DFT results

Q: What does HSE give for C on N's site in amorphous AlN (mean over sites) (remark: this method failed its lab check in oxides; a learned potential made the glass)?
A: The (0/+2) charge transition level above the VBM is 1.07 eV, the (0/+2) charge transition level below the CBM is 2.45 eV, the (-1/+1) charge transition level above the VBM is 1.42 eV and the (-1/+1) charge transition level below the CBM is 2.10 eV.

Q: What does HSE give for a Pt interstitial in melt-quenched amorphous Hf₃₃.₃₃O₆₆.₆₇ (mean of the individual site values) (remark: this method failed its lab check; a learned potential made the glass)?
A: The (0/+2) charge transition level above the VBM is 2.59 eV and the (0/+2) charge transition level below the CBM is 3.03 eV.

Q: What does HSE give for Tl on the Zr site in melt-quenched amorphous Zr₃₃.₃₃O₆₆.₆₇ (mean of the individual site values) (remark: this method failed its lab check; a learned potential made the glass)?
A: The (-3/-1) charge transition level above the VBM is 3.25 eV and the (-3/-1) charge transition level below the CBM is 1.96 eV.

Q: What does r²SCAN give for Ta on the Al site in melt-quenched amorphous Al₄₀O₆₀ (mean of the individual site values) (remark: the same calculation in HSE06 failed its lab check; a learned potential made the glass)?
A: The (+1/+2) charge transition level above the VBM is 2.43 eV, the (0/+1) charge transition level above the VBM is 3.23 eV, the (-1/0) charge transition level above the VBM is 3.81 eV and the (-1/+1) charge transition level above the VBM is 3.52 eV.